First-principles data

| Formula | Symmetry | Theory | Result |
|---|---|---|---|
| Cs2RbNpO5 | Immm | r2SCAN | number of 5f electrons per neptunium atom in filled states 3.5; neptunium 5f band centre (filled states only, valence band top at zero) -2.02 eV; number of 2p electrons per oxygen atom in filled states 4.7; oxygen 2p band centre (filled states only, valence band top at zero) -1.98 eV |
| CrO6PaY | P312 | r2SCAN | number of 5f electrons per protactinium atom in filled states 1.4; protactinium 5f band centre (filled states only, valence band top at zero) -2.44 eV; number of 2p electrons per oxygen atom in filled states 4.7; oxygen 2p band centre (filled states only, valence band top at zero) -2.71 eV |
| Pd6Pt5Rh | Immm | r2SCAN | number of 4d electrons per rhodium atom in filled states 8.1; occupied Rh 4d band centre relative to E_F -2.62 eV; number of 4d electrons per palladium atom in filled states 9.2; occupied Pd 4d band centre relative to E_F -2.88 eV; number of 5d electrons per platinum atom in filled states 8.9; occupied Pt 5d band centre relative to E_F -3.13 eV |
| MgSe4Sn2 | C2/m | r2SCAN+rVV10 | number of 5s electrons per tin atom in filled states 1.8; tin 5s band centre (filled states only, valence band top at zero) -5.89 eV; number of 5p electrons per tin atom in filled states 1.9; number of 4p electrons per selenium atom in filled states 4.6; selenium 4p band centre (filled states only, valence band top at zero) -3.02 eV |
| O8Sr3Ta2 | C2/c | r2SCAN | number of 5d electrons per tantalum atom in filled states 2.4; tantalum 5d band centre (filled states only, valence band top at zero) -3.34 eV; number of 2p electrons per oxygen atom in filled states 5.1; oxygen 2p band centre (filled states only, valence band top at zero) -1.95 eV |
| GaMo5Nb6 | Immm | r2SCAN | number of 4d electrons per niobium atom in filled states 4.2; occupied Nb 4d band centre relative to E_F -2.23 eV; number of 4d electrons per molybdenum atom in filled states 5.3; occupied Mo 4d band centre relative to E_F -2.10 eV; number of 4s electrons per gallium atom in filled states 1.1; occupied Ga 4s band centre relative to E_F -7.19 eV |
| AmI2·2H2O | C2/c | r2SCAN | number of 6d electrons per americium atom in filled states 0.9; americium 6d band centre (filled states only, valence band top at zero) -4.83 eV; number of 5f electrons per americium atom in filled states 7.0; americium 5f band centre (filled states only, valence band top at zero) -0.14 eV; number of 2p electrons per oxygen atom in filled states 4.9; oxygen 2p band centre (filled states only, valence band top at zero) -8.40 eV |
| K3TlNp2S6 | C2/m | r2SCAN+rVV10 | number of 3p electrons per potassium atom in filled states 6.0; potassium 3p band centre (filled states only, valence band top at zero) -13.66 eV; number of 6s electrons per thallium atom in filled states 1.9; thallium 6s band centre (filled states only, valence band top at zero) -3.83 eV; number of 6p electrons per thallium atom in filled states 1.0; number of 6d electrons per neptunium atom in filled states 2.3 |
| ScPd2Sb | I4/mmm | r2SCAN | number of 3d electrons per scandium atom in filled states 1.8; occupied Sc 3d band centre relative to E_F -2.92 eV; number of 4d electrons per palladium atom in filled states 9.4; occupied Pd 4d band centre relative to E_F -3.57 eV; number of 5s electrons per antimony atom in filled states 1.5; occupied Sb 5s band centre relative to E_F -10.51 eV |
| YAu2(SO4)4 | C2/m | r2SCAN | number of 2p electrons per oxygen atom in filled states 4.8; oxygen 2p band centre (filled states only, valence band top at zero) -4.68 eV |
| Ca2S5Sb2 | P2_1/c | r2SCAN+rVV10 | number of 5s electrons per antimony atom in filled states 1.8; antimony 5s band centre (filled states only, valence band top at zero) -8.35 eV; number of 5p electrons per antimony atom in filled states 2.5; number of 3p electrons per sulfur atom in filled states 4.9; sulfur 3p band centre (filled states only, valence band top at zero) -2.40 eV |
| CoRhTe6 | R-3 | r2SCAN | number of 3d electrons per cobalt atom in filled states 8.0; occupied Co 3d band centre relative to E_F -1.98 eV; number of 4d electrons per rhodium atom in filled states 8.3; occupied Rh 4d band centre relative to E_F -3.01 eV; number of 5s electrons per tellurium atom in filled states 1.9; occupied Te 5s band centre relative to E_F -11.61 eV |
| Ag2Cl6KRh | R-3 | r2SCAN+rVV10 | number of 3p electrons per chlorine atom in filled states 5.5; chlorine 3p band centre (filled states only, valence band top at zero) -2.97 eV |
| C11H8F7N2O3PS | Pc | r2SCAN+rVV10 | number of 2p electrons per carbon atom in filled states 2.6; carbon 2p band centre (filled states only, valence band top at zero) -4.90 eV; number of 1s electrons per hydrogen atom in filled states 0.7; hydrogen 1s band centre (filled states only, valence band top at zero) -5.58 eV; number of 3p electrons per phosphorus atom in filled states 1.1; phosphorus 3p band centre (filled states only, valence band top at zero) -7.38 eV |
| KPuIrO6 | Imma | r2SCAN+U | number of 3p electrons per potassium atom in filled states 6.0; occupied K 3p band centre relative to E_F -13.40 eV; number of 6d electrons per plutonium atom in filled states 1.5; occupied Pu 6d band centre relative to E_F -4.13 eV; number of 5f electrons per plutonium atom in filled states 4.7; occupied Pu 5f band centre relative to E_F -2.42 eV |
| CoScV | Imma | r2SCAN | number of 3d electrons per scandium atom in filled states 1.9; occupied Sc 3d band centre relative to E_F -1.64 eV; number of 3d electrons per vanadium atom in filled states 4.0; occupied V 3d band centre relative to E_F -1.69 eV; number of 3d electrons per cobalt atom in filled states 7.9; occupied Co 3d band centre relative to E_F -1.98 eV |
| CoGe4Ni3 | Pm | r2SCAN | number of 4p electrons per germanium atom in filled states 2.8; occupied Ge 4p band centre relative to E_F -4.05 eV |
| C12H18IN | P21 | r2SCAN+rVV10 | number of 5p electrons per iodine atom in filled states 5.7; iodine 5p band centre (filled states only, valence band top at zero) -0.12 eV |
| LaPtZn | P-62m | r2SCAN | number of 5d electrons per lanthanum atom in filled states 2.4; occupied La 5d band centre relative to E_F -2.71 eV; number of 4f electrons per lanthanum atom in filled states 0.2; occupied La 4f band centre relative to E_F -2.28 eV; number of 5d electrons per platinum atom in filled states 9.0; occupied Pt 5d band centre relative to E_F -3.46 eV |
| Cu3Pd4Ti2 | C2/m | r2SCAN | number of 3d electrons per titanium atom in filled states 2.8; occupied Ti 3d band centre relative to E_F -2.32 eV; number of 4d electrons per palladium atom in filled states 9.3; occupied Pd 4d band centre relative to E_F -3.56 eV; number of 3d electrons per copper atom in filled states 9.7; occupied Cu 3d band centre relative to E_F -2.86 eV |
| AlCuGaIr | Cmme | r2SCAN | number of 5d electrons per iridium atom in filled states 8.2; occupied Ir 5d band centre relative to E_F -3.77 eV; number of 3d electrons per copper atom in filled states 9.7; occupied Cu 3d band centre relative to E_F -3.98 eV; number of 4s electrons per gallium atom in filled states 1.0; occupied Ga 4s band centre relative to E_F -8.40 eV |
| Ag3InS4Ti | P-43m | r2SCAN+rVV10 | number of 4d electrons per silver atom in filled states 9.8; silver 4d band centre (filled states only, valence band top at zero) -3.57 eV; number of 5s electrons per indium atom in filled states 1.8; indium 5s band centre (filled states only, valence band top at zero) -2.75 eV; number of 5p electrons per indium atom in filled states 0.9; number of 3d electrons per titanium atom in filled states 2.8 |
| BiBr6MgTl | P-31c | r2SCAN+rVV10 | number of 6s electrons per thallium atom in filled states 2.0; thallium 6s band centre (filled states only, valence band top at zero) -3.32 eV; number of 6p electrons per thallium atom in filled states 0.8; number of 6s electrons per bismuth atom in filled states 2.0; bismuth 6s band centre (filled states only, valence band top at zero) -9.61 eV; number of 6p electrons per bismuth atom in filled states 2.0 |
| Ag2CaF8Zr | I-4 | r2SCAN | number of 4d electrons per silver atom in filled states 9.9; silver 4d band centre (filled states only, valence band top at zero) -1.05 eV; number of 4d electrons per zirconium atom in filled states 1.4; zirconium 4d band centre (filled states only, valence band top at zero) -5.59 eV; number of 2p electrons per fluorine atom in filled states 5.7; fluorine 2p band centre (filled states only, valence band top at zero) -4.36 eV |
| Ca2NiSi | Amm2 | r2SCAN | number of 3d electrons per nickel atom in filled states 9.1; occupied Ni 3d band centre relative to E_F -1.69 eV; number of 3p electrons per silicon atom in filled states 4.0; occupied Si 3p band centre relative to E_F -2.31 eV |
| Au4BiSn5 | Immm | r2SCAN | number of 6s electrons per bismuth atom in filled states 1.9; occupied Bi 6s band centre relative to E_F -10.94 eV; number of 6p electrons per bismuth atom in filled states 3.2; occupied Bi 6p band centre relative to E_F -2.58 eV |
| Ca3Ge4Pt2 | C2/m | r2SCAN | number of 5d electrons per platinum atom in filled states 9.1; occupied Pt 5d band centre relative to E_F -3.74 eV; number of 4s electrons per germanium atom in filled states 1.6; occupied Ge 4s band centre relative to E_F -8.69 eV; number of 4p electrons per germanium atom in filled states 3.2; occupied Ge 4p band centre relative to E_F -3.03 eV |
| Al4Ru5Sn | P4/mmm | r2SCAN | number of 5p electrons per tin atom in filled states 2.5; occupied Sn 5p band centre relative to E_F -4.63 eV |
| K4O4Ru | I4/m | r2SCAN | number of 3p electrons per potassium atom in filled states 5.9; potassium 3p band centre (filled states only, valence band top at zero) -13.41 eV; number of 4d electrons per ruthenium atom in filled states 6.0; ruthenium 4d band centre (filled states only, valence band top at zero) -3.14 eV; number of 2p electrons per oxygen atom in filled states 5.0; oxygen 2p band centre (filled states only, valence band top at zero) -2.51 eV |
| Dy3O7Re | C222_1 | r2SCAN | number of 5d electrons per dysprosium atom in filled states 1.2; dysprosium 5d band centre (filled states only, valence band top at zero) -4.52 eV; number of 5d electrons per rhenium atom in filled states 4.3; rhenium 5d band centre (filled states only, valence band top at zero) -4.75 eV; number of 2p electrons per oxygen atom in filled states 4.9; oxygen 2p band centre (filled states only, valence band top at zero) -4.18 eV |
| CsMoO4Rb | P2_1/m | r2SCAN | number of 2p electrons per oxygen atom in filled states 4.9; oxygen 2p band centre (filled states only, valence band top at zero) -1.22 eV |
| Au2CaIn4 | Cmmm | r2SCAN | number of 5d electrons per gold atom in filled states 9.7; occupied Au 5d band centre relative to E_F -4.84 eV; number of 5s electrons per indium atom in filled states 1.2; occupied In 5s band centre relative to E_F -5.25 eV; number of 5p electrons per indium atom in filled states 2.1; occupied In 5p band centre relative to E_F -3.68 eV |